First-principles data

The (11-20) surface of La2Pt3NiIn2 in P3m1 (11.4 Å film) was studied in r2SCAN, where its N(E) within ~0.2 eV of E_F equals 0.479 states/eV per atom.
Within r²SCAN+D3(BJ)-ATM, the AgZnGa (11-20) surface in P3m1, no. 156 (d_slab = 5.8 Å) (remark: doubtful) is found to have a N(E) within ~0.2 eV of E_F of 0.357 states/eV per atom.
The (010) surface of PdAu6In2 in C2/m (8.2 Å film) was studied in HSE06 (remark: doubtful), where its N(E) within ~0.2 eV of E_F equals 0.237 states/eV per atom.
The (100) surface of Au2Cu2SnSb in I4mm (4.2 Å film) was studied in r²SCAN+D3(BJ)-ATM+SOC (remark: doubtful), where its N(E) within ~0.2 eV of E_F equals 0.244 states/eV per atom.
Within HSE06, a thin (001)-oriented layer of Au3Ag4 (t ≈ 12 Å, outermost Ag atoms replaced with Hg) is found to have a N(E) within ~0.2 eV of E_F of 0.254 states/eV per atom.
the Zr2AlSi2 (010) surface in C2/c, no. 15 (d_slab = 10.4 Å) was studied in HSE06, where its N(E) within ~0.2 eV of E_F equals 0.345 states/eV per atom.
Within SOGGA, Sc4Au3In in R-3m, no. 166 is found to have a N(E) within ~0.2 eV of E_F of 0.819 states/eV per atom.
Within PBEsol, Pt8Pd in I4/mmm is found to have a N(E) within ~0.2 eV of E_F of 1.812 states/eV per atom, a G_Hill of 66.03 GPa, a Young's modulus (Voigt–Reuss–Hill average) of 183.6 GPa, a single-crystal elastic constant C11 of 378.5 GPa, a single-crystal elastic constant C12 of 217.0 GPa and a single-crystal elastic constant C13 of 245.8 GPa.
Within PBEsol, the VAu8 (110) surface in I4/mmm, no. 139 (d_slab = 6.2 Å) (remark: not the ground state) is found to have a N(E) within ~0.2 eV of E_F of 0.754 states/eV per atom and a highest spin moment of any atom of 2.182 Bohr magnetons.
Within MS0, the (100) facet of UOSe (uranium oxide selenide) in P4/nmm, no. 129 (d_slab = 3.8 Å) (remark: doubtful) is found to have a N(E) within ~0.2 eV of E_F of 0.699 states/eV per atom and a spin polarisation in the vicinity of the Fermi level of 100 %.
The (11-20) facet of RuB (ruthenium monoboride) in P-6m2, no. 187 (d_slab = 7.1 Å) was studied in WC, where its N(E) within ~0.2 eV of E_F equals 0.564 states/eV per atom.
the NiAl2 (100) surface in C2/m, no. 12 (d_slab = 19.2 Å) was studied in PBEsol (remark: doubtful), where its N(E) within ~0.2 eV of E_F equals 0.488 states/eV per atom.